Simulation summary

Calculations on PbZnInCl₅ (C2/c) with r²SCAN+rVV10 yield an average Bader charge of Pb of 1.35 e, an average Bader charge of Zn of 1.19 e, an average Bader charge of In of 0.83 e and an average Bader charge of Cl of -0.67 e.

With r²SCAN+rVV10, we obtain for Tl₂U₃S₈ (C2/m) an average Bader charge of Tl of 0.69 e, an average Bader charge of U of 2.16 e and an average Bader charge of S of -0.98 e.

Calculations on Zn₂NiIrO₆ (P2₁/c) with r²SCAN+U yield an average Bader charge of Zn of 1.38 e, an average Bader charge of Ni of 1.39 e, an average Bader charge of Ir of 2.22 e and an average Bader charge of O of -1.06 e.

With r2SCAN, we obtain for La₂Sc₃Sn₄ (P2₁/c) an average Bader charge of La of 1.37 e, an average Bader charge of Sc of 1.45 e and an average Bader charge of Sn of -1.77 e.

With r2SCAN, we obtain for CaHgGe (P63mc) an average Bader charge of Ca of 1.40 e, an average Bader charge of Hg of -0.72 e and an average Bader charge of Ge of -0.69 e.

With r²SCAN+U, we obtain for FrNiPdF₅ (Imma) an average Bader charge of Fr of 0.96 e, an average Bader charge of Ni of 1.51 e, an average Bader charge of Pd of 1.10 e and an average Bader charge of F of -0.71 e.

Calculations on C₃₀H₂₈N₂S₁₆ (P1̄) with r²SCAN+rVV10 yield an average Bader charge of C of -0.08 e, an average Bader charge of H of 0.07 e, an average Bader charge of N of -1.29 e and an average Bader charge of S of 0.20 e.

Calculations on CaIrSn (P4/nmm) with r2SCAN yield an average Bader charge of Ca of 1.36 e, an average Bader charge of Ir of -1.15 e and an average Bader charge of Sn of -0.21 e.

With r2SCAN, we obtain for V₂Re (I4/mmm) an average Bader charge of V of 0.66 e and an average Bader charge of Re of -1.33 e.

With r2SCAN, we obtain for WNiRh₆ (C2/m) an average Bader charge of W of 1.14 e, an average Bader charge of Ni of 0.19 e and an average Bader charge of Rh of -0.22 e.

With r2SCAN, we obtain for La₁₂ZnSi₅ (Immm) an average Bader charge of La of 0.83 e, an average Bader charge of Zn of -1.81 e and an average Bader charge of Si of -1.63 e.

Calculations on SrLa₂Pd₉ (R3̄m) with r2SCAN yield an average Bader charge of Sr of 1.41 e, an average Bader charge of La of 1.50 e and an average Bader charge of Pd of -0.49 e.

Calculations on Sr₆TiO₈ (Fm3̄m) with r2SCAN yield an average Bader charge of Sr of 1.55 e, an average Bader charge of Ti of 2.30 e and an average Bader charge of O of -1.45 e.

With r2SCAN, we obtain for Y₂IrCu₂ (C2/c) an average Bader charge of Y of 1.62 e, an average Bader charge of Ir of -2.01 e and an average Bader charge of Cu of -0.61 e.

Calculations on CaCuSF (P4/nmm) with r2SCAN yield an average Bader charge of Ca of 1.61 e, an average Bader charge of Cu of 0.41 e, an average Bader charge of S of -1.18 e and an average Bader charge of F of -0.85 e.

Calculations on CoAuTe₂ (R3̄m) with r2SCAN yield an average Bader charge of Co of 0.20 e, an average Bader charge of Au of -0.17 e and an average Bader charge of Te of -0.01 e.

With r2SCAN, we obtain for Ti₂Ga₂Al (Cmc2₁) an average Bader charge of Ti of 1.09 e, an average Bader charge of Ga of -1.31 e and an average Bader charge of Al of 0.43 e.

With r2SCAN, we obtain for Ag3CrO6 (Cmc21) an average Bader charge of Ag of 1.05 e, an average Bader charge of Cr of 2.14 e and an average Bader charge of O of -0.88 e.

With r2SCAN, we obtain for Ba₈CuGa₂ (C2/m) an average Bader charge of Ba of 0.75 e, an average Bader charge of Cu of -1.82 e and an average Bader charge of Ga of -2.09 e.

With r²SCAN+rVV10, we obtain for KPb₂AcCl₈ (Pmmm) an average Bader charge of K of 0.86 e, an average Bader charge of Pb of 1.38 e, an average Bader charge of Ac of 2.28 e and an average Bader charge of Cl of -0.74 e.

With r²SCAN+U, we obtain for K₂LiNiCl₆ (R3̄m) an average Bader charge of K of 0.89 e, an average Bader charge of Li of 0.91 e, an average Bader charge of Ni of 1.17 e and an average Bader charge of Cl of -0.64 e.

With r2SCAN, we obtain for Ba₇Sr₈ (P4₂/mnm) an average Bader charge of Ba of 0.14 e and an average Bader charge of Sr of -0.12 e.

Calculations on ScMg₂Cu₉ (R3̄m) with r2SCAN yield an average Bader charge of Sc of 1.63 e, an average Bader charge of Mg of 1.56 e and an average Bader charge of Cu of -0.53 e.

With r2SCAN, we obtain for Ni₂Rh (P2₁/m) an average Bader charge of Ni of 0.12 e and an average Bader charge of Rh of -0.23 e.